[PBEsol on HSE06 geometries] SiO₂ on (11̄00) 4H-SiC, C vacancy (charge +2; 3.7 Å into the 4H-SiC from the interface; nearest its centre are Si at 2.0 Å, Si at 2.0 Å and Si at 2.0 Å) in a stack (remark: atoms' shifts narrowly missed their lab check; one small model of the interface): initial-state C 1s binding-energy shift caused by the defect (mean over 2 atoms 3.1 Å from the defect's centre, the highest in value of 3 sorts there) = 1.19 eV, initial-state Si 2p binding-energy shift caused by the defect (one atom 3.1 Å from the defect's centre) = 0.97 eV